Computed values

1. CH3NH3SnCl3 (Pm): r2SCAN+rVV10 magnetic moment per atom 0.00 Bohr magnetons per atom
2. Rb3GeS3 (C2/m): DFT-HSE06 calculated VBM–CBM gap 3.08 eV
3. niobium nitride Nb2N3 (P-4m2): linear response in PBEsol λ 0.58
4. Ba4Ti3GeO12 (R3m): DFT-r2SCAN compression modulus 129 GPa
5. B2 YIr (Pm-3m): DFT-r2SCAN spin polarization of the current (negative for minority spin) 0.0 %, minimum directional plasma frequency 3.70 eV, maximum plasma frequency over all directions 3.70 eV, ρλ 27.8 10⁻¹⁶ Ω m², best-axis ρλ product 27.8 10⁻¹⁶ Ω m², resistivity scaling figure of merit ρ0 × λ (worst axis) 27.8 10⁻¹⁶ Ω m²
6. Lu2CCl2 (R-3m): DFT-HSE06 calculated minimum direct energy gap 1.86 eV
7. lithium aluminum molybdate (R-3): r2SCAN+U magnetic moment per atom 0.00 Bohr magnetons per atom
8. Rb2NaBN2 (I4/mmm): DFT-r2SCAN density 3.00 g cm⁻³, energy above the lowest-energy combination of other phases 162 meV/atom, cohesive energy 3.47 eV/atom
9. Se6Br2 (C2): r2SCAN+rVV10 main component Vzz of the bromine EFG tensor 74.18 10²¹ V/m², bromine quadrupole asymmetry parameter 0.19, bromine-79 nuclear quadrupole resonance (NQR) frequency 278.6 MHz, CQ(⁷⁹Br) 553.7 MHz
10. Ba4ZnSn2WO12 (P4/mmm): DFT-HSE06 calculated band gap in the presence of spin-orbit coupling 2.78 eV
11. BaUO4 (R-3m): DFT-r2SCAN magnetic moment per atom 0.00 Bohr magnetons per atom
12. lithium copper phosphide Li2CuP (P63/mmc): DFT-r2SCAN density 3.36 g cm⁻³, energy above the lowest-energy combination of other phases -55 meV/atom, density of states at the Fermi level 0.08 per eV per atom
13. yttrium zirconium antimonide YZrSb (I4/mmm): r2SCAN+rVV10 (remark: the magnetic order is undecided) magnetic moment per atom 0.10 Bohr magnetons per atom
14. bismuth oxyiodide (Pnma): r2SCAN+rVV10 density 7.64 g cm⁻³, energy above the lowest-energy combination of other phases 96 meV/atom, cohesive energy 3.28 eV/atom [measured: BiOI (tetragonal, P4/nmm): density 7.922 g/cm³ (298 K)]
15. ScNiAsH (P4/nmm): phonons alone in PBEsol, at 300 K electron mean free path λ (300 K) 6.1 nm
16. potassium strontium bismuth oxide KSrBi2O6 (I-42m): DFT-r2SCAN density 7.09 g cm⁻³, energy above the lowest-energy combination of other phases 16 meV/atom, cohesive energy 4.06 eV/atom, density of states at the Fermi level 0.09 per eV per atom
17. strontium titanium niobium oxide Sr3TiNb2O10 (Cmcm): DFT-PBEsol (remark: without LO-TO splitting) maximum zone-center phonon frequency (no LO-TO splitting) 833 1/cm
18. HoPd2Pb (Fm-3m): DFT-PBEsol direction-averaged CLTE (PBEsol, full QHA, T = 300 K) 24.1 ×10⁻⁶ K⁻¹, PBEsol share of the thermal expansion from γ > 0 modes offset by γ < 0 modes at 300 K 0.0 %
19. RbSrBi (P63/mmc): r2SCAN+rVV10 density 5.56 g cm⁻³, energy above the lowest-energy combination of other phases 28 meV/atom, cohesive energy 2.63 eV/atom
20. BiScO4 (P2/c): DFT-r2SCAN ΔHf -2.14 eV/atom
21. Rb2Au3Zn3 intermetallic (P3m1): r2SCAN+rVV10 magnetic moment per atom 0.00 Bohr magnetons per atom
22. Ce4N4Te3 (Amm2): DFT-r2SCAN ΔHf -1.57 eV/atom
23. La2Al intermetallic (I4/mcm): DFT-PBE ΔHf -0.22 eV/atom
24. boron nitride (P42/mnm): DFT-HSE06 calculated VBM–CBM gap 6.14 eV [measured: BN (hexagonal, P63/mmc): band gap 6.4 eV (approximate)]